Q: What does CCSD(T)//PBE0-D3(BJ) give for the gas-phase reaction Mn(Me-amd)2 → Mn(Me-amd) + Me-amd (Me-amd: N,N'-dimethylacetamidinato) (remark: not checked against measurements; the program warned about an electronic state)?
A: The ΔH_diss(298 K) of the bond is 404.3 kJ/mol.

Q: What does ωB97M-V//PBE0-D3(BJ) give for the gas-phase reaction InH3(NCMe) → InH3 + MeCN (NCMe: acetonitrile) (remark: this method missed its lab check)?
A: The ΔH_diss(298 K) of the bond is 50.3 kJ/mol, the reaction free energy at 298 K and 1 bar is 18 kJ/mol, the reaction free energy at 500 K and 1 bar is -7 kJ/mol and the reaction free energy at 700 K and 1 bar is -31 kJ/mol.

Task: estimate the CCSD(T)//PBE0-D3(BJ) result for the gas-phase reaction GeCl2(C2H4) → GeCl2 + C2H4 (remark: not checked against measurements; a ligand is only loosely held).
Answer: ΔH_diss(298 K) of the bond 20.1 kJ/mol

Q: What does r2SCAN-D4//PBE0-D3(BJ) give for the gas-phase reaction HfCp2(NEtMe)2 → HfCp2(NEtMe) + NEtMe (remark: not checked against measurements)?
A: The ΔH_diss(298 K) of the bond is 288.4 kJ/mol.

Q: What does r2SCAN-D4//PBE0-D3(BJ) give for the gas-phase reaction WOCl4(thf) → WOCl4 + THF (thf: tetrahydrofuran) (remark: this method missed its lab check)?
A: The ΔH_diss(298 K) of the bond is 76.2 kJ/mol.

Task: estimate the ωB97M(2)//PBE0-D3(BJ) result for the gas-phase reaction Hf(OMe)4(PMe3) → Hf(OMe)4 + PMe3 (remark: not checked against measurements).
Answer: ΔH_diss(298 K) of the bond 49.3 kJ/mol

Task: estimate the r2SCAN-D4//PBE0-D3(BJ) result for the gas-phase reaction TeMe(OtBu) → TeMe + OtBu (remark: not checked against measurements; spin-orbit coupling is treated only roughly).
Answer: ΔH_diss(298 K) of the bond 199.6 kJ/mol

Q: What does CCSD(T)//PBE0-D3(BJ) give for the gas-phase reaction TiCl2(NMe2)2 → TiCl2(NMe2) + NMe2 (remark: not checked against measurements)?
A: The ΔH_diss(298 K) of the bond is 330.7 kJ/mol.

Q: What does r2SCAN-D4//PBE0-D3(BJ) give for the gas-phase reaction Si(OEt)4 → Si(OEt)3 + OEt (remark: not checked against measurements)?
A: The ΔH_diss(298 K) of the bond is 482.8 kJ/mol.

Task: estimate the ωB97M-V//PBE0-D3(BJ) result for the gas-phase reaction Cu(hfac)2(py) → Cu(hfac)2 + pyridine (hfac: hexafluoroacetylacetonato, py: pyridine) (remark: this method missed its lab check).
Answer: ΔH_diss(298 K) of the bond 77.3 kJ/mol, reaction free energy at 298 K and 1 bar 31 kJ/mol, reaction free energy at 500 K and 1 bar -3 kJ/mol and reaction free energy at 700 K and 1 bar -36 kJ/mol

Task: estimate the CCSD(T)//PBE0-D3(BJ) result for the gas-phase reaction Ge(mmp)2 → Ge(mmp) + mmp (mmp: 1-methoxy-2-methyl-2-propoxo) (remark: not checked against measurements).
Answer: ΔH_diss(298 K) of the bond 413.3 kJ/mol

Q: What does ωB97M(2)//PBE0-D3(BJ) give for the gas-phase reaction BH2(CF3) → BH(CF3) + H (remark: not checked against measurements)?
A: The ΔH_diss(298 K) of the bond is 449.1 kJ/mol.

Task: estimate the ωB97M-V//PBE0-D3(BJ) result for the gas-phase reaction Cr(CO)5(OH2) → Cr(CO)5 + H2O (remark: this method missed its lab check; a structure keeps a stray imaginary mode).
Answer: ΔH_diss(298 K) of the bond 70.4 kJ/mol, reaction free energy at 298 K and 1 bar 33 kJ/mol, reaction free energy at 500 K and 1 bar 7 kJ/mol and reaction free energy at 700 K and 1 bar -19 kJ/mol

Q: What does CCSD(T)//PBE0-D3(BJ) give for the gas-phase reaction Te(CF3)2 → Te(CF3) + CF3 (remark: spin-orbit coupling is treated only roughly)?
A: The ΔH_diss(298 K) of the bond is 210.6 kJ/mol.

Task: estimate the ωB97M(2)//PBE0-D3(BJ) result for the gas-phase reaction Ti(NMe2)(OiPr)3 → Ti(NMe2)(OiPr)2 + OiPr (remark: not checked against measurements).
Answer: ΔH_diss(298 K) of the bond 419.2 kJ/mol

Q: What does ωB97M(2)//PBE0-D3(BJ) give for the gas-phase reaction TiCl3(OEt) → TiCl2(OEt) + Cl?
A: The ΔH_diss(298 K) of the bond is 392.7 kJ/mol.